Calculated properties

crystal  space group  theory  bulk modulus [GPa]
Pt4CuAl  Cmmm  PBEsol  243
Th3UC4  Cmmm  PBEsol  147
MnPdSb4  P2/m  r2SCAN  64
dicobalt boride  P6222  r2SCAN  283
GdY6ScSi8O28  P1  r2SCAN  115
Sr3B2N4  P212121  r2SCAN  70
TlIn11Hf2(BO3)14  R-3  r2SCAN  140
Ca3Ge2S2  R-3m  r2SCAN  60
Lu6Zr13N20  R-3m  r2SCAN  228
Zr4C2O  C2/m  r2SCAN  175
Ba4Mo3O10  I4/mmm  r2SCAN  151
LaBO3  P213  r2SCAN  112
HgZn2BeTe4  I-42m  r2SCAN  49
OsIn2Ga  P42/mnm  r2SCAN+rVV10  119
AgBeGaTe3  Cm  r2SCAN+rVV10  52
SmIrIn  P63mc  r2SCAN  96
CoAlGeO5  P-1  r2SCAN  242
LaPd2Ge2  I4/mmm  r2SCAN  114
PbAu7TcSb7F48  P1  r2SCAN+rVV10  24
Co2Ge3SbO12  Cmm2  r2SCAN+U  233
BiRh2Te3  Pc  PBEsol  111
Hf6NiPd  Pm-3  r2SCAN  130
NiBe  Pm-3m  r2SCAN  200
TaPd12Tl3  P4/mmm  r2SCAN  159
PtGeSb  P213  r2SCAN  122
LiTaGa2  P4/mmm  PBEsol  118
Nb2AuB3  Cmcm  r2SCAN  234
ordered Ac2Te0.5S2.5  Cc  r2SCAN+rVV10  58
Pt3Sn  P63/mmc  r2SCAN  221
yttrium nickelate  Pnma  r2SCAN  198
BaYGe  I4/mmm  r2SCAN  34
Na3LiP4O12  C2  r2SCAN  47